Computed values

crystal & case & theory & remark & ¹⁷O quadrupolar coupling constant C_Q [MHz] & electric field gradient asymmetry parameter \\
\hline
InGaZnO4 (amorphous) & O atom (bonded to 1 Ga and 3 Zn; 3.14 Å from the defect) at an O vacancy (charge +2; the missing O was bonded to 1 Ga and 3 Zn; nearest metals Zn at 2.1 Å, Zn at 2.1 Å, Ga at 2.1 Å, Zn at 2.3 Å and Ga at 3.1 Å) & r²SCAN & such values missed their lab check; a learned potential made the glass & 1.85 & 0.85 \\